Calculated properties

r2SCAN+rVV10 predicts that a single Ta adatom on bare wurtzite ZnO(10-10) (allowing chemical reaction with the surface) (remark: this method missed its lab check; it reacts with the surface, and a lower structure may well be missing) has an E_bind vs. free atom (> 0 if bound) of 7.71 eV.